DFT results

r2SCAN run on Rh6In3Sn2B2 (space group P-62m) finished: orbital-resolved DOS at E_F for Rh 4d (eV⁻¹ per Rh atom) = 0.30, orbital-resolved DOS at E_F for In 5s (eV⁻¹ per In atom) = 0.044, orbital-resolved DOS at E_F for In 5p (eV⁻¹ per In atom) = 0.17, orbital-resolved DOS at E_F for Sn 5s (eV⁻¹ per Sn atom) = 0.041, orbital-resolved DOS at E_F for Sn 5p (eV⁻¹ per Sn atom) = 0.27, orbital-resolved DOS at E_F for B 2p (eV⁻¹ per B atom) = 0.15